Calculated properties

Q: What does DFT-LDA give for ordered KTe0.5Se1.5 in Cc (remark: doubtful)?
A: The CBM effective mass is 0.87 m0.